formula & space group & system & observed & theory & result \\
\hline
Zn4S2SeTe & Amm2 & - & - & r2SCAN & formation enthalpy -0.80 eV/atom \\
CuIn$_{4}$AlTe$_{8}$ & P$\bar{4}$2m, no. 111 & - & - & PBEsol & elastic stiffness coefficient c$_{13}$ 23.16 GPa; elastic stiffness coefficient c$_{33}$ 43.00 GPa; elastic stiffness coefficient c$_{44}$ 21.92 GPa; Poisson's ratio from the Hill-averaged bulk and shear moduli 0.271; isotropic aggregate V$_{P}$ 2.948 km/s; transverse sound velocity v$_{t}$ of the polycrystalline aggregate 1.653 km/s \\
Sr$_{2}$Ru$_{4}$Si$_{2}$AsP & Amm2, no. 38 & - & - & PBEsol & average volume per atom 17.7 Å³/atom \\
Pd$_{3}$Se$_{2}$ & R32, no. 155 & at 7.5 GPa & - & PBEsol & average volume per atom 17.3 Å³/atom \\
Al$_{4}$PAs$_{3}$ & R3m, no. 160 & - & - & PBEsol & formation enthalpy -0.46 eV/atom \\
zinc-blende MgSe & F-43m & +2.4% biaxial strain in the (111) plane & unstrained MgSe (rock salt, Fm-3m): refractive index 2.44 (at 589 nm); unstrained MgSe (rock-salt, Fm-3m): electronic permittivity 5.95 & PBEsol & lowest ω$_{opt}$(Γ) (< 0 if imaginary) 257.9 1/cm; ε$_{∞}$ (isotropic average) 4.755; long-wavelength refractive index n$_{∞}$ averaged over polarisation directions 2.180; optical birefringence (extraordinary minus ordinary) -0.007 \\
LiCu$_{2}$VSe$_{4}$ & P$\bar{4}$2m, no. 111 & - & - & HISS+SOC & lowest ω$_{opt}$(Γ) (< 0 if imaginary) 69.24 1/cm \\
Rb4AuHCl2 & P2/m & - & - & PBEsol & lowest ω$_{opt}$(Γ) (< 0 if imaginary) 29.88 1/cm; ε$_{∞}$ (isotropic average) 2.890; long-wavelength refractive index n$_{∞}$ averaged over polarisation directions 1.700 \\
Sn$_{2}$Pb$_{3}$S$_{3}$Se$_{2}$ & R$\bar{3}$m, no. 166 & - & - & r2SCAN & average volume per atom 26.9 Å³/atom \\
Fe$_{2}$AlSi & P4/mmm, no. 123 & - & - & HSE06 & average volume per atom 10.6 Å³/atom \\
ScSbO$_{4}$ & Cmmm, no. 65 & +0.8% uniaxial strain along [010] & - & RS-DDH & computed band-gap energy 3.88 eV \\
CaNiC2 & Amm2 & - & - & MACE-MPA-0 (machine-learned potential) & average volume per atom 13.0 Å³/atom \\
Cu$_{2}$ZnI$_{4}$ & I$\bar{4}$2m, no. 121 & - & - & GFN1-xTB (tight binding) & elastic stiffness coefficient c$_{13}$ 14.67 GPa; elastic stiffness coefficient c$_{33}$ 32.55 GPa; elastic stiffness coefficient c$_{44}$ 15.21 GPa; Poisson's ratio from the Hill-averaged bulk and shear moduli 0.251; isotropic aggregate V$_{P}$ 2.646 km/s; transverse sound velocity v$_{t}$ of the polycrystalline aggregate 1.525 km/s \\
Ba$_{2}$TcH$_{7}$ & Cm, no. 8 & - & - & PET-OMat-S+D3(BJ) (machine-learned potential) & lowest ω$_{opt}$(Γ) (< 0 if imaginary) 62.27 1/cm \\
RuIr$_{3}$ & I4/mmm, no. 139 & - & - & HSE06 & electronic DOS in a window of about ±0.2 eV centered on the Fermi energy 0.709 states/eV per atom; average Fermi velocity 7.530 10⁵ m/s \\
Al$_{5}$NP$_{4}$ & Imm2, no. 44 & - & - & r2SCAN & electron band mass 0.43 m_0 \\